Computed values

crystal	symmetry	system	experiment	method	remark	result
(11-20)-oriented GaAlNAs surface	P3m1	7.2 Å thin film	-	PW91	doubtful: it includes the strain energy of another functional's geometry	surface energy 0.2 J/m²
Bi3SbSe3Te3	Pm	sheet, 1-layer-thick film	-	PBE+D3(BJ)	-	formation energy -0.2 eV per atom
(110)-oriented β-LiPb surface	Pm-3m	22.7 Å thin film	-	PBE	doubtful	density of states within about 0.2 eV of the Fermi level 0.355 states/eV per atom
(001)-oriented Cu3Al2 surface	C2/m	4.2 Å thin film	-	MACE-MPA-0 (machine-learned potential)	-	surface energy 1.4 J/m²
Ta2NbB2	P4/mbm	-	-	rSCAN	doubtful: it includes the strain energy of another functional's geometry	formation energy -0.7 eV per atom
(010)-oriented TiTaNbC3 surface	Imm2	8.8 Å thin film	-	PBEsol	-	mean distance to the nearest neighbour 2.116 Å; distance between the film's outermost nuclei 6.697 Å; shortest distance between two atoms 2.032 Å
Li	-	(110) film, thickness of about 7 Å, with substitution of the outermost Li by Ca	-	PBE	-	mean distance to the nearest neighbour 2.977 Å; height between the outermost atoms 5.825 Å; distance from a replaced site to the nearest atom of the rest of the film 3.382 Å
(0001)-oriented GaAlO3 surface	R-3	4.5 Å thin film	-	HSE06@PBE	-	electron affinity 2.8 eV
(010)-oriented NaBiS2 surface	Fdd2	8.7 Å thin film	-	PET-MAD-S 1.6+D3(BJ) (machine-learned potential)	-	surface energy 0.5 J/m²
HfSiC2	P6_3mc	-	-	PBE	-	volume 13 Å³ per atom
Na2BiSbO4	C2	-	-	PBE	-	shortest distance between two atoms 1.995 Å
HfMoN2	P-6m2	-	-	PBEsol	-	lowest optical phonon at the zone centre (negative if imaginary) 156.1 cm⁻¹
Ge2STe	Cm	(010) surface, 4.0 Å film	-	MS2	-	calculated band gap 1.2 eV
wurtzite ZnS	P63mc	-	a = 3.814, c = 6.258 Å (hexagonal)	PBE	-	lattice constant a 3.852 Å; lattice constant c 6.315 Å
Ga2AlAsSb2	Imm2	neutral antisite As on the Ga sublattice (next to 4 Sb), periodic cell with 30 atoms	-	HSE06@PBE	-	calculated widest gap near the Fermi level 0.493 eV; calculated gap between filled and empty levels 0.493 eV
(11-20)-oriented RuIr surface	R-3m	5.4 Å thin film	-	PBEsol	-	surface energy 3.4 J/m²